Simulation summary

| crystal | symmetry | theory | average QTAIM atomic volume of Hf [Å³] | average QTAIM atomic volume of W [Å³] | average QTAIM atomic volume of Mn [Å³] |
|---|---|---|---|---|---|
| HfMn9W2 | R-3m | r2SCAN | 14.6 | 18.1 | 12.7 |